* Ga2AlPAs2 (space group Imm2, no. 44): DFT (PBE) (remark: without LO-TO splitting) maximum zone-center phonon frequency (no LO-TO splitting) 403 cm^-1
* SnGeSiN4 (space group Pm, no. 6): DFT (PBE) electron effective mass 0.30 m_e
* silicon dioxide (SiO2) (space group Cc, no. 9), uniaxial strain ∥ [010]: -1.2%: rev-vdW-DF2 electron effective mass 0.53 m_e; vs lab value: SiO2 (amorphous): electron mass = 0.5 m_e (film, tunnelling effective mass, thermally grown thin oxide, Fowler-Nordheim tunnelling)
* AgMgBO3 (space group P63/mmc): DFT-LDA atomic volume 10.1 Å3/atom
* Ni2PdCoGe4 (space group Pm, no. 6): DFT (PBEsol) atomic volume 13.7 Å3/atom
* MoHfN2 (space group P-6m2, no. 187), under an applied pressure of 12 GPa: MACE-MPA-0 (machine-learned potential) (remark: without LO-TO splitting) maximum zone-center phonon frequency (no LO-TO splitting) 482 cm^-1
* V2RbCsF10 (space group Pmc21, no. 26): r2SCAN meta-GGA magnetic moment per atom 0.00 Bohr magnetons per atom
* Ga2B4N5As (space group P3m1, no. 156), under an applied pressure of 1.5 GPa: revPBE+D3(BJ) density of states N(E) averaged over approximately EF ± 0.4 eV 0.187 states/eV per atom